NiAsTe (P2_1/c) by r2SCAN meta-GGA => ⟨V_Bader⟩(Ni) 12.3 Å3, ⟨V_Bader⟩(As) 20.2 Å3, ⟨V_Bader⟩(Te) 25.9 Å3
Ga3Zn2Ag (Fddd) by r2SCAN meta-GGA => ⟨V_Bader⟩(Ag) 19.0 Å3, ⟨V_Bader⟩(Zn) 15.2 Å3, ⟨V_Bader⟩(Ga) 17.1 Å3
ZnRh2Cr (Fm-3m) by r2SCAN meta-GGA => ⟨V_Bader⟩(Cr) 9.8 Å3, ⟨V_Bader⟩(Rh) 16.6 Å3, ⟨V_Bader⟩(Zn) 10.6 Å3
C9H13N3O5 (P2_1) by r²SCAN+rVV10 => ⟨V_Bader⟩(C) 6.8 Å3, ⟨V_Bader⟩(H) 5.2 Å3, ⟨V_Bader⟩(O) 14.6 Å3, ⟨V_Bader⟩(N) 12.5 Å3
Pt2CoSc8 (C2/m) by r2SCAN meta-GGA => ⟨V_Bader⟩(Sc) 13.4 Å3, ⟨V_Bader⟩(Co) 37.8 Å3, ⟨V_Bader⟩(Pt) 38.8 Å3
Ba5P3O12Br (P6_3/m) by r2SCAN meta-GGA => ⟨V_Bader⟩(Ba) 24.2 Å3, ⟨V_Bader⟩(P) 2.9 Å3, ⟨V_Bader⟩(O) 16.4 Å3, ⟨V_Bader⟩(Br) 32.4 Å3
Pr2SiO4Te (Pbcm) by r2SCAN meta-GGA => ⟨V_Bader⟩(Pr) 17.8 Å3, ⟨V_Bader⟩(Si) 2.8 Å3, ⟨V_Bader⟩(O) 13.9 Å3, ⟨V_Bader⟩(Te) 37.3 Å3
Ti5B6 (Cmmm) by r2SCAN meta-GGA => ⟨V_Bader⟩(Ti) 9.4 Å3, ⟨V_Bader⟩(B) 10.5 Å3
GaNiHf (P-62m) by r2SCAN meta-GGA => ⟨V_Bader⟩(Hf) 13.7 Å3, ⟨V_Bader⟩(Ni) 16.0 Å3, ⟨V_Bader⟩(Ga) 15.8 Å3
Ru2SrGe2 (I4/mmm) by r2SCAN meta-GGA => ⟨V_Bader⟩(Sr) 18.0 Å3, ⟨V_Bader⟩(Ru) 20.1 Å3, ⟨V_Bader⟩(Ge) 19.0 Å3
NaHSO4 (P21/c) by r2SCAN meta-GGA => ⟨V_Bader⟩(Na) 8.6 Å3, ⟨V_Bader⟩(H) 1.6 Å3, ⟨V_Bader⟩(S) 3.6 Å3, ⟨V_Bader⟩(O) 17.0 Å3
Cs3CoO3 (Cmcm) by r²SCAN+U+rVV10 => ⟨V_Bader⟩(Cs) 34.1 Å3, ⟨V_Bader⟩(Co) 14.3 Å3, ⟨V_Bader⟩(O) 18.2 Å3
C10H26O6P2Sn (P-1) by r²SCAN+rVV10 => ⟨V_Bader⟩(Sn) 12.5 Å3, ⟨V_Bader⟩(H) 7.2 Å3, ⟨V_Bader⟩(C) 9.3 Å3, ⟨V_Bader⟩(P) 3.7 Å3, ⟨V_Bader⟩(O) 16.1 Å3
In2ScS4 (Imma) by r2SCAN meta-GGA => ⟨V_Bader⟩(Sc) 10.5 Å3, ⟨V_Bader⟩(In) 18.9 Å3, ⟨V_Bader⟩(S) 28.8 Å3
K2MnP2O7 (P21/c) by r²SCAN+U => ⟨V_Bader⟩(K) 18.5 Å3, ⟨V_Bader⟩(Mn) 10.2 Å3, ⟨V_Bader⟩(P) 2.9 Å3, ⟨V_Bader⟩(O) 15.6 Å3
FeCoP2O7 (P1) by r²SCAN+U => ⟨V_Bader⟩(Co) 9.8 Å3, ⟨V_Bader⟩(Fe) 10.6 Å3, ⟨V_Bader⟩(P) 2.7 Å3, ⟨V_Bader⟩(O) 13.6 Å3
PtTiSi (P2_1/m) by r2SCAN meta-GGA => ⟨V_Bader⟩(Ti) 10.1 Å3, ⟨V_Bader⟩(Pt) 21.1 Å3, ⟨V_Bader⟩(Si) 13.2 Å3
Be3ZnTlF9 (P-6c2) by r2SCAN meta-GGA => ⟨V_Bader⟩(Tl) 31.1 Å3, ⟨V_Bader⟩(Zn) 8.4 Å3, ⟨V_Bader⟩(Be) 1.3 Å3, ⟨V_Bader⟩(F) 15.2 Å3
Ta2Sb2S7 (Imm2) by r²SCAN+rVV10 => ⟨V_Bader⟩(Ta) 12.7 Å3, ⟨V_Bader⟩(Sb) 27.3 Å3, ⟨V_Bader⟩(S) 24.1 Å3
Rb4K2In2O5 (C2/m) by r2SCAN meta-GGA => ⟨V_Bader⟩(Rb) 26.5 Å3, ⟨V_Bader⟩(K) 20.3 Å3, ⟨V_Bader⟩(In) 21.5 Å3, ⟨V_Bader⟩(O) 19.1 Å3
In3ZnCa3Ge2 (P-62m) by r2SCAN meta-GGA => ⟨V_Bader⟩(Ca) 14.7 Å3, ⟨V_Bader⟩(Zn) 21.7 Å3, ⟨V_Bader⟩(In) 27.4 Å3, ⟨V_Bader⟩(Ge) 32.2 Å3
Ni2HfScSb2 (I-42d) by r2SCAN meta-GGA => ⟨V_Bader⟩(Sc) 11.4 Å3, ⟨V_Bader⟩(Hf) 14.9 Å3, ⟨V_Bader⟩(Ni) 15.9 Å3, ⟨V_Bader⟩(Sb) 27.0 Å3
Mn4ZnN3 (P6_3/mmc) by r2SCAN meta-GGA => ⟨V_Bader⟩(Zn) 16.7 Å3, ⟨V_Bader⟩(Mn) 9.3 Å3, ⟨V_Bader⟩(N) 10.3 Å3
Au5Y2Si3 (Cmc2_1) by r2SCAN meta-GGA => ⟨V_Bader⟩(Y) 14.7 Å3, ⟨V_Bader⟩(Au) 22.6 Å3, ⟨V_Bader⟩(Si) 14.8 Å3